Calculated properties

With r2SCAN+rVV10 with HSE06 band edges, we obtain for Pm-3m TmMg(100) on Fd-3m MgAl2O4(100) (remark: this method failed a lab check: a barrier's change between two metals on one substrate; 4f levels left out) a Schottky barrier to the conduction band of 1.99 eV and a Schottky barrier to the valence band of 5.28 eV. With r2SCAN with hybrid band edges, we obtain for a-Y0.9Be0.1O1.45/GaN (remark: a learned potential made the glass; this method failed a lab check: barrier for electrons) a conduction band lineup (insulator measured from the semiconductor) of 1.273 eV. With r2SCAN+rVV10 with HSE06 band edges, we obtain for the Sn(100)/ZrO2-terminated BaZrO3(001) (cubic perovskite structure) interface a Schottky barrier to the conduction band of 1.59 eV. Calculations on α-FeSi2 in contact with Si(110) with r2SCAN with HSE06 band edges (remark: this method failed its lab check) yield a Schottky barrier to the conduction band of 0.52 eV and a Schottky barrier to the valence band of 0.59 eV. In experiments on FeSi2 on Si, the Schottky barrier for electrons is 0.83 eV ((111) face, n-type Si, tetragonal alpha-FeSi2, probably inhomogeneous contact, Richardson plot). With r2SCAN+rVV10 with HSE06 band edges, we obtain for a PaAs2(001) (P4/nmm)/AlInAs2(100) (P-4m2) [zincblende (110)] stack (remark: this method failed a lab check: a barrier's change between two metals on one substrate) a Schottky barrier to the conduction band of 0.69 eV and a Schottky barrier to the valence band of 0.71 eV. Calculations on the W(110)/MgAl2O4(001) (spinel structure) interface with r2SCAN+rVV10 with HSE06 band edges yield a Schottky barrier to the conduction band of 3.09 eV. With r2SCAN+rVV10 with HSE06 band edges, we obtain for a MoC(10-10) (P-6m2)/CaCN2(01-12) (R-3m) stack (remark: this method failed a lab check: a barrier's change between two metals on one substrate) a Schottky barrier to the conduction band of 2.59 eV and a Schottky barrier to the valence band of 2.27 eV. Calculations on SrGe in contact with AlN(000-1) with r2SCAN with HSE06 band edges (remark: this method failed its lab check) yield a Schottky barrier to the conduction band of 3.40 eV and a Schottky barrier to the valence band of 2.21 eV. With r2SCAN with hybrid band edges, we obtain for a-Al0.5Zr0.5O1.27N0.32/1L-MoSe2 (remark: a learned potential made the glass; this method failed its lab check) a conduction band lineup (insulator measured from the semiconductor) of 1.454 eV and a valence band lineup (semiconductor measured from the insulator) of 1.669 eV. Calculations on Sn_Ge or Sn_Si substitutional defect at the CoSi2(001)/Si0.5Ge0.5(001) interface (1.62 x 10^14 cm^-2) with r²SCAN (remark: an idealized interface; this method failed its lab check) yield a Schottky barrier height for electrons of 0.40 eV and a Schottky barrier height for holes of 0.20 eV. Calculations on a ThSe(100) (Fm-3m)/NdScO3(101) (Pnma) stack with r2SCAN+rVV10 with HSE06 band edges (remark: this method failed a lab check: a barrier's change between two metals on one substrate; 4f levels left out) yield a Schottky barrier to the conduction band of 1.26 eV and a Schottky barrier to the valence band of 4.86 eV. Calculations on Er5Si3 in contact with Ge(111) with r2SCAN with HSE06 band edges (remark: 4f levels left out) yield a Schottky barrier to the conduction band of 0.47 eV and a Schottky barrier to the valence band of 0.18 eV.